Calculations on VIn<sub>2</sub>Cl<sub>2</sub>F<sub>2</sub> [C2/m, #12] with r²SCAN+U+rVV10 yield an average volume of indium atoms by Bader partitioning of 27.4 Å³, an average volume of vanadium atoms by Bader partitioning of 10.7 Å³, an average volume of chlorine atoms by Bader partitioning of 28.3 Å³ and an average volume of fluorine atoms by Bader partitioning of 13.1 Å³.
With r2SCAN, we obtain for SrSF [C2/m, #12] a ΔH<sub>f</sub> of -2.93 eV atom⁻¹.
With r2SCAN, we obtain for Sn<sub>2</sub>In<sub>2</sub>Ba [I4/mmm, #139] a density of states at the Fermi level with spin-orbit coupling of 0.45 per eV per atom.
Calculations on FeSr<sub>2</sub>SbO<sub>6</sub> [P-1, #2] with r²SCAN+U yield a number of electrons in occupied 2p states per O atom of 5.2 and a band center ε_2p − E<sub>VBM</sub> of occupied O states of -2.28 eV.
With r²SCAN shifted to the HSE06 gap, we obtain for InGa3N4 [P3m1] a refractive index in the long-wavelength limit of 2.34, a high-frequency dielectric constant of 5.49, a RI at 589 nm of 2.52, a long-wavelength Δn of 0.059, a refractive-index anisotropy at 589 nm of 0.090 and a photon energy at which the direct absorption coefficient reaches 1 μm⁻¹ of 1.91 eV.
With r²SCAN shifted to the HSE06 gap, we obtain for PdSrF<sub>6</sub> [R-3, #148] a refractive index in the long-wavelength limit of 1.76, a high-frequency dielectric constant of 3.08, a RI at 589 nm of 1.79, a long-wavelength Δn of 0.098, a refractive-index anisotropy at 589 nm of 0.107 and an Abbe no. of 29.
Calculations on Si<sub>2</sub>C<sub>3</sub>H<sub>6</sub>Cl<sub>4</sub> [P-1, #2] with r²SCAN+rVV10 yield an electron effective mass for density of states calculations of 2.3 m_e, an effective density of states in the conduction band at 300 K of 8.8e+19 cm^-3, an energy separation to the next conduction band of 0.13 eV, an effective mass of holes of 3.9 m_e, an effective hole mass for density of states calculations of 4.8 m_e and an effective density of states in the valence band at 300 K of 2.7e+20 cm^-3.
Calculations on CeNa<sub>2</sub>I<sub>6</sub> [R-3, #148] with HSE06 yield a calculated E<sub>g</sub> of 1.92 eV.
Calculations on ordered ZnTe<sub>0.25</sub>Se<sub>0.5</sub>S<sub>0.25</sub> [I-42m, #121] with r²SCAN shifted to the HSE06 gap yield a calculated onset energy in excess of the band gap E<sub>g</sub> of 0.09 eV, a photon energy at which the direct absorption coefficient reaches 10 μm⁻¹ of 3.73 eV, an α at 589 nm (direct transitions only) of 0.00 per μm and a photovoltaic efficiency limit of a 0.5 μm film from direct optical transitions of 12.2 %.
Calculations on SnMn<sub>2</sub>Rb<sub>3</sub>Cl<sub>9</sub> [P-3m1, #164] with r²SCAN+U+rVV10 yield an average volume of rubidium atoms by Bader partitioning of 29.8 Å³, an average volume of manganese atoms by Bader partitioning of 11.0 Å³, an average volume of tin atoms by Bader partitioning of 20.2 Å³ and an average volume of chlorine atoms by Bader partitioning of 31.9 Å³.
Calculations on SbO<sub>2</sub>F [Cc, #9] with r2SCAN yield a bulk modulus K of 74 GPa.
With r2SCAN, we obtain for AuSn3As2 [Immm] a small-sphere absorption in water over the 400–700 nm range of 7.7 μm²/μm³ and a small-sphere absorption in water over the 700–1350 nm range of 1.9 μm²/μm³.
With r²SCAN+rVV10, we obtain for C<sub>11</sub>H<sub>16</sub>Cl<sub>2</sub>N<sub>2</sub>OPdS [P-1, #2] a ΔH<sub>f</sub> of -0.19 eV atom⁻¹.
Calculations on Na2BaSiS4 [I-42m] with r²SCAN + SOC yield a VB spin splitting of 0.00 meV and an energy separation of the spin-split conduction bands of 0.00 meV.
Calculations on Zn<sub>2</sub>Co<sub>5</sub>SiB<sub>2</sub> [P4/mbm, #127] with r2SCAN yield an average volume of cobalt atoms by Bader partitioning of 10.6 Å³, an average volume of zinc atoms by Bader partitioning of 10.1 Å³, an average volume of silicon atoms by Bader partitioning of 10.6 Å³ and an average volume of boron atoms by Bader partitioning of 7.1 Å³.
With r²SCAN shifted to the HSE06 gap, we obtain for CaS<sub>3</sub>O<sub>10</sub> [P2<sub>1</sub>/c, #14] a refractive index in the long-wavelength limit of 1.58, a high-frequency dielectric constant of 2.51, a RI at 589 nm of 1.60, a long-wavelength Δn of 0.006, a refractive-index anisotropy at 589 nm of 0.006 and an Abbe no. of 74.
Calculations on C14H12CuN6NiO2 [C2/c] with HSE06 yield a calculated E<sub>g</sub> of 3.84 eV.
Calculations on Bi<sub>3</sub>Rh<sub>4</sub>Sr<sub>2</sub> [Cmce, #64] with r2SCAN yield a hyperbolic bandwidth of 0.00 eV and an average interband ε₂ between 800 and 2500 nm of 41.
Calculations on Cu<sub>2</sub>K<sub>2</sub>Te<sub>5</sub> [Cmcm, #63] with r²SCAN+rVV10 yield an absolute value of eQV_zz/h at the copper nucleus of 25.8 MHz and a highest Cu NQR frequency of 13.3 MHz.
With r2SCAN, we obtain for CaPdAs [I41md] a small-sphere absorption in water over the 400–700 nm range of 22 μm²/μm³ and a small-sphere absorption in water over the 700–1350 nm range of 12 μm²/μm³.
Calculations on InAu<sub>4</sub>Ag<sub>2</sub> [I4/mmm, #139] with r2SCAN yield a small-sphere absorption in water over the 400–700 nm range of 27 μm²/μm³ and a small-sphere absorption in water over the 700–1350 nm range of 1.7 μm²/μm³.
With r2SCAN, we obtain for Ni<sub>2</sub>U<sub>3</sub>P<sub>4</sub> [C2/m, #12] a m(Ni) of -0.17 μB.
With r2SCAN, we obtain for V3Mn4Al [Pmmm] a small-sphere absorption in water over the 400–700 nm range of 11 μm²/μm³ and a small-sphere absorption in water over the 700–1350 nm range of 5.0 μm²/μm³.
Calculations on Ba<sub>2</sub>NaO [Cmme, #67] with r²SCAN+rVV10 yield an intensity reflection coefficient at 450 nm of 33 %, an intensity reflection coefficient at 550 nm of 44 %, an intensity reflection coefficient at 633 nm of 60 % and an intensity reflection coefficient at 650 nm of 62 %.
With r²SCAN+rVV10, we obtain for ordered Ba<sub>0.5</sub>Sr<sub>0.5</sub>As [Cm, #8] an imaginary part of the dielectric constant due to interband transitions at 0.5 eV of 0.74, an imaginary part of the dielectric constant due to interband transitions at 0.75 eV of 1.2, an imaginary part of the dielectric constant due to interband transitions at 1 eV of 1.7, an imaginary part of the dielectric constant due to interband transitions at 1.25 eV of 4.6, an imaginary part of the dielectric constant due to interband transitions at 1.5 eV of 5.5 and an imaginary part of the dielectric constant due to interband transitions at 2 eV of 5.5.
Calculations on PtZrMg [Pnma, #62] with r2SCAN yield a L* of 72, a CIELAB red-green coordinate a* of 2, a CIE 1976 b* coordinate of -1 and a CIELAB chroma of 3.
Calculations on AlAu<sub>4</sub>Mg<sub>2</sub>Ca [R-3m, #166] with r2SCAN yield a Ca 3d projected DOS at the Fermi level (states/eV per Ca atom) of 0.50, an Au 5d projected DOS at the Fermi level (states/eV per Au atom) of 0.064 and an Al 3p projected DOS at the Fermi level (states/eV per Al atom) of 0.48.
With r2SCAN, we obtain for Pd<sub>3</sub>NiAs<sub>8</sub> [R-3, #148] an imaginary part of the dielectric constant due to interband transitions at 0.5 eV of 17, an imaginary part of the dielectric constant due to interband transitions at 0.75 eV of 33, an imaginary part of the dielectric constant due to interband transitions at 1 eV of 28, an imaginary part of the dielectric constant due to interband transitions at 1.25 eV of 32, an imaginary part of the dielectric constant due to interband transitions at 1.5 eV of 32 and an imaginary part of the dielectric constant due to interband transitions at 2 eV of 33.
With r²SCAN+U, we obtain for TiMn<sub>3</sub>Ca<sub>3</sub>SrO<sub>12</sub> [Amm2, #38] an average volume per atom of 10.8 Å³ per atom.
Calculations on FeMo<sub>2</sub>V<sub>3</sub> [P4/mmm, #123] with r2SCAN yield a resistivity–mean free path product along the worst axis of 31.3 ×10⁻¹⁶ Ω m².
With r2SCAN, we obtain for B2 MgSc a modulus of rigidity of 31.7 GPa, a Young's modulus of 79.0 GPa, a Poisson ratio of 0.25, a crystal density of 2.47 g/cc, a K of 51.9 GPa and a universal anisotropy index A^U of 3.6.
With r²SCAN+rVV10, we obtain for C18H20N2O6S2 [C2] an electric field gradient (EFG) V<sub>zz</sub> at nitrogen nuclei of -8.57 ×10²¹ V/m², a N-site field-gradient asymmetry parameter of 0.14, an absolute value of eQV_zz/h at the nitrogen nucleus of 4.24 MHz, a highest N NQR frequency of 3.33 MHz, an electric field gradient (EFG) V<sub>zz</sub> at sulfur nuclei of -30.4 ×10²¹ V/m² and a S-site field-gradient asymmetry parameter of 0.56.